formula, case, functional, remark, C_Q(¹⁷O) [MHz]
amorphous InGaZnO4 (cooled at 270 K/ps), "O atom (bonded to 1 In, 1 Ga and 1 Zn; 3.10 Å from the defect) at interstitial H (charge -1; as H on metal; nearest metals In at 1.8 Å, Zn at 2.0 Å, Zn at 2.5 Å, Ga at 3.2 Å and Zn at 3.2 Å)", LAK on r2SCAN geometries, such values missed their lab check; a learned potential made the glass; usually not the lowest form at this charge; includes a lasting rearrangement of the glass, 4.56